DFT results

1. InGa4N4Sb [Imm2]: DFT-r2SCAN computed bandgap 0.00 eV